Ni2GaGe3 (C2221) by r²SCAN -> shear modulus 71 GPa, Young's modulus 179 GPa
Fe₅Ir (Cmmm) by r²SCAN -> shear modulus 81 GPa, Young's modulus 215 GPa